Calculated properties

At the GFN1-xTB (tight binding) level, ordered Ge0.1Si0.9 [#160] ((0001) in-plane biaxial strain of -3%) shows a strain energy of 23.68 meV/atom and an average in-plane stress (tensile positive) of -5.934 GPa.

At the PBEsol level, ordered Hf0.25Zr0.75O2 [#3] shows an average Zr-site bond length (6 nearest neighbors) of 2.106 Å.

According to rev-vdW-DF2, CuGe2TiO5 [P3m1] (on the lattice of CuGe2SnO5) has a ⟨dNN⟩ of 1.998 Å and an average Ti-site bond length (6 nearest neighbors) of 2.038 Å.

According to PBE, Tl2LiFeF6 [#164] has a lowest Γ-point phonon frequency excluding acoustic modes (imaginary reported as negative) of -28.33 cm-1.

At the PET-OMAD-S (machine-learned potential) level, Ti3VC2N2 [#166] (+0.8% uniaxial deformation along [0001]) shows a strain energy of 0.656 meV/atom and a uniaxial tensile stress (negative in compression) of 2.873 GPa.

According to PET-MAD-S 1.6 (machine-learned potential), Sc3AlN4 [Pm-3m] has a lowest Γ-point phonon frequency excluding acoustic modes (imaginary reported as negative) of -89.58 cm-1.

At the PBE level, Zr2VRu3Si3 [#38] (+3.6% [100]/[010] shear strain) shows a total magnetic moment per atom of 0.15 μB per atom.

At the rSCAN level, SrFe2P4O14 [P-1] (+3% biaxial strain in the (001) plane, other dimensions held) (remark: not the ground state; doubtful) shows a directional harmonic mean hole mass ⟨1/mh*⟩⁻¹ of 1.913 m_e.